Simulation summary

formula & symmetry & system & method & remark & ΔE_sub [eV] \\
\hline
ordered Cd0.4Hg0.6Se0.6Te0.4 & Cm, No. 8 & chlorine on the selenium site (Cl_Se) (site 3 of 3), site fraction 1/9 & PBEsol+D3(BJ) & doubtful: it includes the strain energy of another functional's geometry & -0.06 \\
B2CrV & Amm2, No. 38 & tungsten on the vanadium site (W_V), site fraction 1/7 & r2SCAN meta-GGA & - & 1.17 \\
copper(II) aluminate & I41/amd, No. 141 & phosphorus on the aluminum site (P_Al), site fraction 1/8 & DFT (PBEsol) & - & 1.77 \\
Ir4Sb3SnSr2 & C222, No. 21 & cadmium on the antimony site (Cd_Sb) (5-fold site), site fraction 1/9 & r²SCAN+D3(BJ) & doubtful: it includes the strain energy of another functional's geometry & 1.66 \\
As3Ga7P3Sb & R3m, No. 160 & aluminum on the gallium site (Al_Ga) (site 5 of 7), site fraction 1/21 & DFT (PBEsol) & doubtful: it relaxed to a cell whose proportions differ from the given one's by over 8% & -0.30 \\
ordered HfSe1.5Te0.5 & P3m1, No. 156 & arsenic on the tellurium site (As_Te) (site 1 of 2), site fraction 1/8 & MACE-MPA-0 (machine-learned potential) & doubtful: it includes the strain energy of another functional's geometry & 0.98 \\
MgTi5Ni6 & C2/m & Sc substituting for Ti (site 2 of 3), 1 in 10 & BEEF-vdW & doubtful: it includes the strain energy of another functional's geometry & -0.19 \\
Sn3Ge2Si7 & P3m1 & P substituting for Si (site 7 of 7), 1 in 21 & r²SCAN+SOC & doubtful: it includes the strain energy of another functional's geometry & 0.07 \\
SnGe4Si & P3m1 & Bi substituting for Ge (next to 1 Si and 3 Sn), 1 in 16 & r2SCAN meta-GGA & doubtful & 1.25 \\
Ba2Cu3VS6 & C2/c & Cl substituting for S (4-fold site), 1 in 12 & r2SCAN meta-GGA & - & 0.18 \\
EuI4La & C2/c, No. 15 & sulfur on the iodine site (S_I) (site 2 of 2), site fraction 1/16 & DFT (PBEsol) & - & -1.03 \\
titanium trisulphide & P21/m, No. 11 & iridium on the titanium site (Ir_Ti), site fraction 1/8 & r²SCAN+D3(BJ) & - & 5.05 \\